formula  symmetry  case  theory  result
GaInSb2 at −1.7% strain  -  -  GGA-PBEsol  energy above the parent binary compounds 15.6 meV atom⁻¹
SrNi2Ge2  I4/mmm  (101) surface, no spin  r2SCAN+rVV10  surface energy γ 1.25 J m⁻²
IrOs3Zr2  Cmcm, no. 63  -  r2SCAN meta-GGA  formation enthalpy -0.52 eV per atom
Pd8Sb  I4/mmm, no. 139  -  r2SCAN meta-GGA  V/N 15.4 A^3/atom